Simulation summary

formula  space group  case  functional  remark  result
Ti2GaN (titanium gallium nitride)  No. 194  (10-10) surface plane, 12.9-Å-thick slab  HSE06  -  DOS within ~0.2 eV of EF 0.502 states/eV per atom
MgAuAg3  Cmcm  (110) surface, 7.9 Å film  r2SCAN  -  DOS within ~0.2 eV of EF 0.292 states/eV per atom
CrAg8 intermetallic  No. 139  (001) surface plane, 6.1-Å-thick slab  PBEsol  doubtful  DOS within ~0.2 eV of EF 0.402 states/eV per atom
Y5P4S  No. 87  (100) surface plane, 8.8-Å-thick slab  r2SCAN  -  DOS within ~0.2 eV of EF 0.233 states/eV per atom
ThCr2Si2-type HoFe2Si2  -  -  HSE06  -  DOS within ~0.2 eV of EF 0.225 states/eV per atom; spin polarisation of the electronic states near the Fermi level -2.51 %; largest atomic spin magnetic moment 4.003 μB
Ti2Cr2C3N  R-3m  -  HISS  -  DOS within ~0.2 eV of EF 0.298 states/eV per atom
TaMn  -  (110) film, about 13 Å thick, with Fe for the outermost Mn  HSE06  -  DOS within ~0.2 eV of EF 0.351 states/eV per atom
YbNi4P2 (ytterbium nickel phosphide)  No. 136  (001) surface plane, 3.5-Å-thick slab  r2SCAN  doubtful  DOS within ~0.2 eV of EF 1.725 states/eV per atom